Computed values

Within vdW-DF2, monoclinic ordered WS1.5Se0.5 (space group Pm) is found to have a theoretical band gap of 0.87 eV.
orthorhombic Al1 Nb1 O4 (space group Pbcn) (-2.4% biaxial strain parallel to (001)) was studied in PBEsol, where its theoretical band gap equals 2.76 eV.
Zr3Si3N8 (space group P-6) was studied in HSE06@PBE, where its theoretical band gap equals 3.31 eV.
Within LDA, In2GaAlO6 (space group R3) is found to have a theoretical band gap of 2.05 eV.